Calculated properties

As measured, LiAl (Fd-3m) has a = 6.37 Å (δ, cubic). With PBE0, we obtain for beta-lithium aluminide a unit-cell parameter a of 6.326 angstrom.